First-principles data

ZrMg6O8 (Fm-3m, No. 225) by HSE06 hybrid DFT => HSE06 lattice thermal conductivity in the a direction at 600 K from the phonon BTE 3.97 W/(m K), κ_lat along the b axis at 600 K from the phonon Boltzmann equation in HSE06 3.97 W/(m K), κ_L along c at 600 K (HSE06, phonon BTE) 3.97 W/(m K), Λ_50 at 600 K (phonon BTE, HSE06) 17.8 nm, average lattice thermal conductivity without isotope scattering at 600 K from the Boltzmann transport equation using HSE06 3.99 W/(m K), 4ph share of the total scattering rate of heat-carrying phonons at 600 K (HSE06 phonon BTE) 13.0 %